DFT results

compound & system & functional & remark & result \\
\hline
Si$_2$H$_6$ on Cl/Mo(110) at an Cl precoverage of 5.3 atoms/nm² & 1.12 nm² surface supercell & rev-vdW-DF2 & an adsorbate has partly split; it may split as it lands & d(Si_ads–Mo_surf), shortest 2.50 Å; d(H_ads–Mo_surf), shortest 1.85 Å; longest Si-H bond length in the adsorbate 1.73 Å; Si-Si bond length of the adsorbed species 2.85 Å \\
SiH$_2$I on a tetragonal MoSi$_2$(110) surface terminated by both Mo and Si atoms & - & rev-vdW-DF2 & some starts fell apart, so it may be short-lived & d(Si_ads–Mo_surf), shortest 2.51 Å; d(I_ads–Mo_surf), shortest 2.91 Å; silicon–hydrogen bond length in the adsorbate 1.51 Å; silicon–iodine bond length in the adsorbate 2.81 Å \\